At the SevenNet-0 (machine-learned potential) level, CoNi3Si2 in Pmc2_1 (+3% shear deformation between [100] and [010]) shows an E_strained − E_unstrained of 1.543 meV atom⁻¹ and a shear stress τ of 1.537 GPa.
At the GGA-PBEsol level, YScNb2O8 in P2 shows a unit cell dimension a of 5.007 angstrom, a lattice parameter b of 5.402 angstrom, a cell length c of 5.153 angstrom, a crystal density of 5.356 g/cm3, an avg. NN distance rNN of 1.951 angstrom and a lattice angle β of the conventional cell of 95.20 deg.
According to GGA-PBE, AgAl3 in Cmmm has a DOS within ~0.2 eV of EF of 0.358 states/eV per atom.
According to GGA-PBEsol, SnGe3 in R3m ((0001) in-plane biaxial strain of -0.5%) has a cell volume per atom of 25.5 Å³/atom.